Task: estimate the PET-OMAD-S (machine-learned potential) result for CaLaTeSe [P4mm] (2 + 2 superlattice).
Answer: G_Hill 24.27 GPa, Hill Young's modulus E_H 63.08 GPa, VRH Poisson's ratio 0.299, isotropic aggregate V_P 3.932 km s⁻¹, S-wave velocity of the polycrystalline material 2.104 km s⁻¹ and Θ_D (elastic) 227.2 K